r2SCAN run on Ag12InZn3 in P4/mmm finished: free-carrier plasma frequency = 7.50 eV, root mean square (RMS) electron velocity on the Fermi surface = 11.6 ×10⁵ m/s, product of resistivity and mean free path = 10.6 ×10⁻¹⁶ Ω m², ħω_p,min = 7.04 eV, ħω_p (max) = 7.72 eV, ρ0λ along the best axis = 10.0 ×10⁻¹⁶ Ω m²
r2SCAN run on AlCuZn in P21/m finished: free-carrier plasma frequency = 4.83 eV, root mean square (RMS) electron velocity on the Fermi surface = 9.32 ×10⁵ m/s, product of resistivity and mean free path = 21.5 ×10⁻¹⁶ Ω m², ħω_p,min = 3.37 eV, ħω_p (max) = 5.80 eV, ρ0λ along the best axis = 15.7 ×10⁻¹⁶ Ω m²
r2SCAN run on Al2Rh3Ti in P4/mmm finished: free-carrier plasma frequency = 3.73 eV, root mean square (RMS) electron velocity on the Fermi surface = 3.37 ×10⁵ m/s, product of resistivity and mean free path = 14.0 ×10⁻¹⁶ Ω m², ħω_p,min = 2.60 eV, ħω_p (max) = 4.18 eV, ρ0λ along the best axis = 10.7 ×10⁻¹⁶ Ω m²
r2SCAN run on YbSe2 in P4/nmm finished: free-carrier plasma frequency = 4.34 eV, root mean square (RMS) electron velocity on the Fermi surface = 3.03 ×10⁵ m/s, product of resistivity and mean free path = 16.5 ×10⁻¹⁶ Ω m², ħω_p,min = 0.85 eV, ħω_p (max) = 5.28 eV, ρ0λ along the best axis = 11.7 ×10⁻¹⁶ Ω m²
r2SCAN run on Ca2AgAu4Ge3 in P-4m2 finished: free-carrier plasma frequency = 4.87 eV, root mean square (RMS) electron velocity on the Fermi surface = 7.28 ×10⁵ m/s, product of resistivity and mean free path = 15.6 ×10⁻¹⁶ Ω m², ħω_p,min = 4.29 eV, ħω_p (max) = 5.14 eV, ρ0λ along the best axis = 13.7 ×10⁻¹⁶ Ω m²
r2SCAN run on CaCu2Si in Cmcm finished: free-carrier plasma frequency = 4.33 eV, root mean square (RMS) electron velocity on the Fermi surface = 5.53 ×10⁵ m/s, product of resistivity and mean free path = 15.7 ×10⁻¹⁶ Ω m², ħω_p,min = 3.13 eV, ħω_p (max) = 4.91 eV, ρ0λ along the best axis = 12.6 ×10⁻¹⁶ Ω m²
r2SCAN run on Cu6MgSr2Zn in C2/m finished: free-carrier plasma frequency = 4.09 eV, root mean square (RMS) electron velocity on the Fermi surface = 5.49 ×10⁵ m/s, product of resistivity and mean free path = 17.1 ×10⁻¹⁶ Ω m², ħω_p,min = 3.55 eV, ħω_p (max) = 4.85 eV, ρ0λ along the best axis = 12.7 ×10⁻¹⁶ Ω m²
r2SCAN+rVV10 run on BiPdSr in P-6m2 finished: free-carrier plasma frequency = 4.56 eV, root mean square (RMS) electron velocity on the Fermi surface = 7.01 ×10⁵ m/s, product of resistivity and mean free path = 17.1 ×10⁻¹⁶ Ω m², ħω_p,min = 4.37 eV, ħω_p (max) = 4.92 eV, ρ0λ along the best axis = 13.3 ×10⁻¹⁶ Ω m²
r2SCAN run on Fe2PdPt6 in C2/m finished: free-carrier plasma frequency = 3.95 eV, root mean square (RMS) electron velocity on the Fermi surface = 3.53 ×10⁵ m/s, product of resistivity and mean free path = 13.8 ×10⁻¹⁶ Ω m², ħω_p,min = 3.70 eV, ħω_p (max) = 4.27 eV, ρ0λ along the best axis = 12.6 ×10⁻¹⁶ Ω m²
r2SCAN run on LaSc6Y in P-6m2 finished: free-carrier plasma frequency = 2.20 eV, root mean square (RMS) electron velocity on the Fermi surface = 2.10 ×10⁵ m/s, product of resistivity and mean free path = 24.5 ×10⁻¹⁶ Ω m², ħω_p,min = 1.60 eV, ħω_p (max) = 3.06 eV, ρ0λ along the best axis = 14.6 ×10⁻¹⁶ Ω m²
r2SCAN run on titanium diphosphide in Pnma finished: free-carrier plasma frequency = 2.04 eV, root mean square (RMS) electron velocity on the Fermi surface = 3.54 ×10⁵ m/s, product of resistivity and mean free path = 45.3 ×10⁻¹⁶ Ω m², ħω_p,min = 1.70 eV, ħω_p (max) = 2.25 eV, ρ0λ along the best axis = 37.5 ×10⁻¹⁶ Ω m²
r2SCAN run on Al12Au7Ca2 in P-3 finished: free-carrier plasma frequency = 4.48 eV, root mean square (RMS) electron velocity on the Fermi surface = 6.62 ×10⁵ m/s, product of resistivity and mean free path = 17.3 ×10⁻¹⁶ Ω m², ħω_p,min = 4.16 eV, ħω_p (max) = 5.07 eV, ρ0λ along the best axis = 13.6 ×10⁻¹⁶ Ω m²
r2SCAN run on HfMg5Pd6 in Immm finished: free-carrier plasma frequency = 5.08 eV, root mean square (RMS) electron velocity on the Fermi surface = 6.13 ×10⁵ m/s, product of resistivity and mean free path = 12.6 ×10⁻¹⁶ Ω m², ħω_p,min = 4.55 eV, ħω_p (max) = 5.84 eV, ρ0λ along the best axis = 10.2 ×10⁻¹⁶ Ω m²
r2SCAN run on AgMnOSe in P4/nmm finished: free-carrier plasma frequency = 1.92 eV, root mean square (RMS) electron velocity on the Fermi surface = 3.17 ×10⁵ m/s, product of resistivity and mean free path = 45.9 ×10⁻¹⁶ Ω m², ħω_p,min = 0.38 eV, ħω_p (max) = 2.34 eV, ρ0λ along the best axis = 31.1 ×10⁻¹⁶ Ω m²
r2SCAN run on Ca4Ag3Au2 in P-3m1 finished: free-carrier plasma frequency = 4.19 eV, root mean square (RMS) electron velocity on the Fermi surface = 6.09 ×10⁵ m/s, product of resistivity and mean free path = 18.1 ×10⁻¹⁶ Ω m², ħω_p,min = 3.72 eV, ħω_p (max) = 4.40 eV, ρ0λ along the best axis = 16.8 ×10⁻¹⁶ Ω m²
r2SCAN run on GaO6SrTe in P-31c finished: free-carrier plasma frequency = 0.74 eV, root mean square (RMS) electron velocity on the Fermi surface = 0.55 ×10⁵ m/s, product of resistivity and mean free path = 54.7 ×10⁻¹⁶ Ω m², ħω_p,min = 0.68 eV, ħω_p (max) = 0.85 eV, ρ0λ along the best axis = 40.8 ×10⁻¹⁶ Ω m²